Computed values

According to r2SCAN on HSE06 geometries, Nb on Si's site in alpha-quartz SiO2 (space group P3221) (charge -1, spin 1, about C2 symmetry, nucleus: O with 1 Si at 1.58 Å and 1 Nb at 2.02 Å, 2.02 Å from the atom with the most spin, mean of 2 alike) (remark: in a test radical the isotropic part was over 25% off the all-electron value) has an isotropic ¹⁷O HFCC of -2.73 MHz and a uniaxial hyperfine constant b of the oxygen-17 nucleus (A∥ = a + 2b) of 3.01 MHz.

At the r2SCAN on HSE06 geometries level, the complex formed by a carbon-on-oxygen substitution and a nitrogen-on-oxygen substitution in monoclinic hafnium oxide (space group P2₁/c) (charge +2, spin 1/2, on the O site with 3 Hf at a mean 2.08 Å and the O site with 3 Hf at a mean 2.08 Å, about C1 symmetry, nucleus: O with 4 Hf at 2.11 to 2.32 Å, 3.52 Å from the atom with the most spin) (remark: in a test radical the isotropic part was over 25% off the all-electron value) shows an isotropic ¹⁷O HFCC of -6.87 MHz and a uniaxial hyperfine constant b of the oxygen-17 nucleus (A∥ = a + 2b) of -1.81 MHz.